Calculated properties

Within HSE06 hybrid DFT, Cs4SrCl6 [R-3c] is found to have a theoretical direct gap E$_g$^dir of 6.39 eV and a theoretical band-gap energy (incl. SOC) of 6.34 eV.
trigonal Bi$_2$Cs$_3$Na$_2$Rb [P3m1, No. 156] was studied in HSE06 hybrid DFT, where its theoretical direct gap E$_g$^dir equals 0.54 eV and its theoretical band-gap energy (incl. SOC) equals 0.00 eV.
Within HSE06 hybrid DFT, orthorhombic N$_2$NiO$_6$ [Pmn2$_1$, No. 31] is found to have a theoretical direct gap E$_g$^dir of 4.71 eV.
When FeO3Y (Pnma) is measured, the band gap is 2.6 eV (n-type electrode). Within HSE06 hybrid DFT, rhombohedral FeO$_3$Y [R$\bar{3}$c, No. 167] is found to have a theoretical direct gap E$_g$^dir of 3.72 eV.